First-principles data

RbVN2 (I-42d), (112) surface | r2SCAN+rVV10 | E$_{surf}$: 1.56 J/m2
Mg$_7$Au$_2$In(101) surface (I4/mmm) | r²SCAN | E$_{surf}$: 0.86 J/m2
Rh3Te8 (R-3), (21-31) surface | r2SCAN+rVV10 | E$_{surf}$: 0.83 J/m2
211 MAX phase Ta$_2$AlC(10$\bar{1}$0) surface | r²SCAN | E$_{surf}$: 2.25 J/m2
cubic PbTiO$_3$(100) surface (Pm$\bar{3}$m) | r2SCAN+rVV10 | E$_{surf}$: 1.04 J/m2
SrAl$_2$As$_2$O$_7$(10$\bar{1}$1) surface (R32) | r²SCAN (remark: may be polar) | E$_{surf}$: 1.33 J/m2
ordered Mg$_{0.5}$Zn$_{0.5}$Ag(110) surface (Fm$\bar{3}$m) | r2SCAN+rVV10 | E$_{surf}$: 1.18 J/m2
Mn3Co4Ge (I4/mmm), (001) surface | r²SCAN | E$_{surf}$: 2.00 J/m2